the gas-phase dissociative ionization e⁻ + MnEt(CO)4 → MnEt(CO)3⁺ (rearranged) + CO + 2 e⁻ was studied in B2GP-PLYP-D3(BJ)//ωB97X-D3(BJ) (remark: not checked against measurements; a ground state's spin is unsure), where its thermochemical threshold energy at 0 K equals 10.09 eV. the gas-phase dissociative ionization e⁻ + Co(vtms)(CO)(NO) → Co(CO)(NO)⁺ + SiMe3(vinyl) + 2 e⁻ (vtms: vinyltrimethylsilane) was studied in PBE0-D3(BJ)//ωB97X-D3(BJ) (remark: not checked against measurements), where its thermochemical threshold energy at 0 K equals 9.03 eV. the gas-phase dissociative ionization e⁻ + BBr3(NHMe2) → BBr3⁺ + HNMe2 + 2 e⁻ was studied in ωB97M-V//ωB97X-D3(BJ) (remark: not checked against measurements), where its thermochemical threshold energy at 0 K equals 11.85 eV. the gas-phase ion-pair formation e⁻ + VH(NHMe)3 → VH(NHMe)2⁻ + NHMe⁺ (rearranged) + e⁻ was studied in PBE0-D3(BJ)//ωB97X-D3(BJ) (remark: not checked against measurements), where its thermochemical threshold energy at 0 K equals 8.45 eV.